First-principles data

WTeS [F-43m] by DFT-r2SCAN -> interband ε2 (3 eV) 7.6, interband ε2 (5 eV) 9.4
Pt$_8$Cu$_2$Sb [No. 12] by DFT-r2SCAN -> interband ε2 (3 eV) 13, interband ε2 (5 eV) 6.2
SrAgAu [No. 187] by DFT-r2SCAN -> interband ε2 (0.5 eV) 44, interband ε2 (0.75 eV) 19, interband ε2 (1 eV) 6.8, interband ε2 (1.25 eV) 5.9, interband ε2 (1.5 eV) 13, interband ε2 (2 eV) 14
Li6Sb2S7 [C2/m] by DFT-r2SCAN -> interband ε2 (3 eV) 5.7, interband ε2 (5 eV) 6.1
BaAu$_9$Bi$_2$ [No. 166] by DFT-r2SCAN -> interband ε2 (0.5 eV) 64, interband ε2 (0.75 eV) 50, interband ε2 (1 eV) 37, interband ε2 (1.25 eV) 29, interband ε2 (1.5 eV) 23, interband ε2 (2 eV) 21
Ca$_2$NbIr$_3$ [No. 194] by DFT-r2SCAN -> interband ε2 (3 eV) 17, interband ε2 (5 eV) 8.0
Ce$_3$B$_2$N$_4$ [No. 71] by DFT-r2SCAN -> interband ε2 (3 eV) 7.3, interband ε2 (5 eV) 4.8
Sr$_3$HgIn [No. 63] by DFT-r2SCAN -> interband ε2 (0.5 eV) 84, interband ε2 (0.75 eV) 53, interband ε2 (1 eV) 30, interband ε2 (1.25 eV) 19, interband ε2 (1.5 eV) 15, interband ε2 (2 eV) 7.9
BaY$_2$Mg$_3$ [No. 123] by DFT-r2SCAN -> interband ε2 (0.5 eV) 74, interband ε2 (0.75 eV) 31, interband ε2 (1 eV) 25, interband ε2 (1.25 eV) 22, interband ε2 (1.5 eV) 18, interband ε2 (2 eV) 12
In6SnBi [P4/mmm] by DFT-r2SCAN -> interband ε2 (3 eV) 7.7, interband ε2 (5 eV) 1.5
Mg$_2$Zr$_3$Ag$_2$ [No. 65] by DFT-r2SCAN -> interband ε2 (0.5 eV) 87, interband ε2 (0.75 eV) 57, interband ε2 (1 eV) 47, interband ε2 (1.25 eV) 40, interband ε2 (1.5 eV) 40, interband ε2 (2 eV) 24
PtAl$_3$ [No. 11] by DFT-r2SCAN -> interband ε2 (0.5 eV) 28, interband ε2 (0.75 eV) 35, interband ε2 (1 eV) 27, interband ε2 (1.25 eV) 30, interband ε2 (1.5 eV) 34, interband ε2 (2 eV) 23
Sr$_4$Cu$_3$Ag [No. 25] by DFT-r2SCAN -> interband ε2 (3 eV) 4.4, interband ε2 (5 eV) 1.8
La$_2$Rh$_3$PdSi$_4$ [No. 115] by DFT-r2SCAN -> interband ε2 (3 eV) 10, interband ε2 (5 eV) 8.2
Sc$_4$AuGaC$_2$ [No. 187] by DFT-r2SCAN -> interband ε2 (3 eV) 7.7, interband ε2 (5 eV) 6.2
Zr$_2$PdCu [No. 123] by DFT-r2SCAN -> interband ε2 (0.5 eV) 100, interband ε2 (0.75 eV) 79, interband ε2 (1 eV) 30, interband ε2 (1.25 eV) 21, interband ε2 (1.5 eV) 17, interband ε2 (2 eV) 13
Mg$_2$InAl [No. 166] by DFT-r2SCAN -> interband ε2 (3 eV) 6.5, interband ε2 (5 eV) 1.1
SrMnGe$_3$ [No. 194] by DFT-r2SCAN -> interband ε2 (3 eV) 18, interband ε2 (5 eV) 6.7
YPt$_7$Ge$_2$ [No. 139] by DFT-r2SCAN -> interband ε2 (3 eV) 17, interband ε2 (5 eV) 8.1
YZrGa6 [P4/mmm] by DFT-r2SCAN -> interband ε2 (0.5 eV) 131, interband ε2 (0.75 eV) 47, interband ε2 (1 eV) 27, interband ε2 (1.25 eV) 18, interband ε2 (1.5 eV) 20, interband ε2 (2 eV) 30
RhZnAl$_4$ [No. 141] by DFT-r2SCAN -> interband ε2 (3 eV) 16, interband ε2 (5 eV) 5.7
Sc$_2$MgFeC [No. 123] by DFT-r2SCAN -> interband ε2 (0.5 eV) 57, interband ε2 (0.75 eV) 52, interband ε2 (1 eV) 25, interband ε2 (1.25 eV) 15, interband ε2 (1.5 eV) 16, interband ε2 (2 eV) 16
Mg$_3$Ag$_4$Sn$_2$ [No. 12] by DFT-r2SCAN -> interband ε2 (0.5 eV) 30, interband ε2 (0.75 eV) 31, interband ε2 (1 eV) 36, interband ε2 (1.25 eV) 36, interband ε2 (1.5 eV) 31, interband ε2 (2 eV) 25
Mg$_3$AgSn$_2$ [No. 123] by DFT-r2SCAN -> interband ε2 (0.5 eV) 87, interband ε2 (0.75 eV) 38, interband ε2 (1 eV) 27, interband ε2 (1.25 eV) 26, interband ε2 (1.5 eV) 15, interband ε2 (2 eV) 14